First-principles data

compound & space group & method & remark & mixing enthalpy with respect to R3 GaIn$_{3}$O$_{6}$ and R3 GaSc$_{3}$O$_{6}$ [meV/atom] \\
\hline
GaScIn$_{2}$O$_{6}$ & R3, no. 146 & HSE06 & doubtful: it includes the strain energy of another functional's geometry & 4.719 \\